Simulation summary

* HfO$_2$/SiO$_2$ on Si$_{0.75}$Ge$_{0.25}$(001) pseudomorphically strained to Si, O atom (bonded to 2 Si at 1.61 to 1.65 Å with an angle of 148°; 2.2 Å from the defect's centre; 1.1 Å into the amorphous SiO2 from the Si0.75Ge0.25/SiO2 interface at the channel's upper face) at an O vacancy (charge 0; at the Si0.75Ge0.25/SiO2 interface at the channel's upper face) in a stack: HSE06 ΔSCF (remark: atoms' shifts narrowly missed their lab check; one small model of the interface; the alloy is an ordered stand-in) core-level O 1s binding-energy shift (relative to the mean line inside the amorphous SiO2 on the channel's upper face without the defect) -0.60 eV
* orthorhombic TiNi$_2$Cu (Pmmn, no. 59), axes labelled so that a is shorter than b: RPBE (remark: not checked against measurements) product ρλ of resistivity and mean free path (constant mean free path, along a) 9.15 ×10⁻¹⁶ Ω m², product ρλ of resistivity and mean free path (constant mean free path, along b) 10.4 ×10⁻¹⁶ Ω m², product ρλ of resistivity and mean free path (constant mean free path, along c) 21.6 ×10⁻¹⁶ Ω m², product ρλ of resistivity and mean free path (constant mean free path, averaged over directions) 11.9 ×10⁻¹⁶ Ω m²